Crystal, Symmetry, Theory, Remark, Mixing enthalpy with respect to C2/m Au2P3 and C2/m Cd2P3 [meV atom⁻¹]
Au3CdP6, "C2, #5", GGA-PBEsol, doubtful: the cell and its end members may not have kept one structure, -5.952